{"compound": "amorphous SiO2 with 4.1 OH per nm²", "system": "reaction O-H* + SiMe2(NMe2)2 → O-SiMe2(NMe2)* + HNMe2 (SiMe2(NMe2)2 = bis(dimethylamino)dimethylsilane), 1.45 nm² cell", "method": "ωB97M-V//r2SCAN+rVV10", "remark": "not checked against measurements; one patch of a glass that a learned potential made; the slab has a lower form", "reaction energy (from the separated reactants to the adsorbed products) [eV]": -1.75, "reaction energy (from the separated reactants to the separated products) [eV]": -1.29, "desorption energy of the gaseous product [eV]": 0.45}
{"compound": "ZnInGaO₄", "space_group": "R3m, no. 160", "system": "zinc monovacancy (V_Zn), modeled as ordered, 1 x 10^20 defects per cm^3 of charge -2, ignoring phonon scattering by free carriers, mean over all directions", "method": "r2SCAN + T-matrix and Boltzmann transport", "remark": "this method missed its lab check on dopants that give free carriers; the defect's scattering is probably a little low; the real, disordered material conducts heat much less well; probably a little high, from the phonon mesh; a lower structure may have been missed; this charge state may not be the stable one", "reduction of the lattice thermal conductivity at 300 K [%]": 25, "added thermal resistivity at 300 K [m K/kW]": 14}
{"compound": "Ru", "space_group": "P63/mmc", "system": "cleavage through a sheet of interstitial O in the (0001) plane, 3.95 O per nm² or 1 per 4 primitive cells of the plane, neutral cell, cut between atomic planes 2.13 Å apart", "method": "DFT (r2SCAN)", "traction (at a rigid opening of 2.2 Å) [GPa]": 3.92}
{"compound": "amorphous HfO2 with 6.7 OH per nm²", "system": "surface O atom (bonded to H and Hf, and to Al of the adsorbate; donating an H bond to O; 1.1 Å below the adsorbate-free surface's top heavy atom) beside intact adsorbed AlMe2Cl, coverage 0.84 per nm²", "method": "PBEsol ΔSCF on r2SCAN+rVV10 geometries", "remark": "its lab check passed, but had no case like this; one small patch, and a learned potential made the glass", "core-level O 1s binding energy (from the vacuum level of the adsorbate-free surface, calibrated to one measured line) [eV]": 536.14, "core-level O 1s binding-energy shift (relative to the substrate's own line) [eV]": 1.62}
{"compound": "Si₃N₄ (amorphous, 4.3 NH₂ + 4.3 NH per nm²)", "system": "F atom (in C4F5; bonded to C; F-C 1.37 Å; one of 3 alike) of reacted hexafluorobutadiene (split into C4F5 (on N) and F (on Si)), adsorption density 0.86 nm⁻²", "method": "PBEsol ΔSCF on r2SCAN+rVV10 geometries", "remark": "not checked against measurements; one small patch, and a learned potential made the glass; the surface is metastable, as it has a lower form; other products may be lower; less sure, as electrons probably drifted into a level that the hole pulls down", "core-level F 1s binding-energy shift (relative to F bonded to C in gaseous C4F6, 1.35 Å from its heavy neighbour) [eV]": -2.75}
{"compound": "isolated Ge atom on H–Si(111) with one H bonded to every outermost Si atom", "method": "transition-state theory on r2SCAN+rVV10", "remark": "this method missed its lab check on barriers; it has partly or wholly broken a bond of the surface; the prefactor is assumed, and may be tenfold off", "rate per path of hopping in the easiest direction (25 °C) [s⁻¹]": 7.2e-06, "rate per path of hopping in the easiest direction (100 °C) [s⁻¹]": 0.036, "rate per path of hopping in the easiest direction (250 °C) [s⁻¹]": 660, "rate per path of hopping in the easiest direction (400 °C) [s⁻¹]": 160000}
{"compound": "SiC", "space_group": "P6₃mc, no. 186", "system": "vacancy on the C sublattice at the Si core of the 90° Shockley partial in the basal plane, 4H polytype, Burgers vector 1/3⟨1-100⟩, line along ⟨11-20⟩, glide plane (0001), core structure: glide set, with the double-period reconstruction, one defect per 12.3 Å of line", "method": "DFT (r2SCAN)", "remark": "this method missed its lab check in Si", "binding energy to the dislocation (positive if they attract, Fermi level at mid-gap, charge 0 at the core and +2 in the bulk) [eV]": 2.57, "binding energy to the dislocation (positive if they attract, charge +2) [eV]": 1.47, "binding energy to the dislocation (positive if they attract, charge +1) [eV]": 2.07, "binding energy to the dislocation (positive if they attract, charge 0) [eV]": 2.63, "binding energy to the dislocation (positive if they attract, charge -1) [eV]": 2.97, "binding energy to the dislocation (positive if they attract, charge -2) [eV]": 2.99}